With RPBE//rev-vdW-DF2, we obtain for H2O adsorbed on Ru(0001) already carrying 5.9 C2H5 adsorbates per square nanometre (1.02 nm² of surface per periodic cell) (remark: the same calculation in rev-vdW-DF2 missed its lab check on clean surfaces; it binds differently on the clean surface) a ΔΔE_ads vs. clean surface (positive = weaker binding) of 0.18 eV.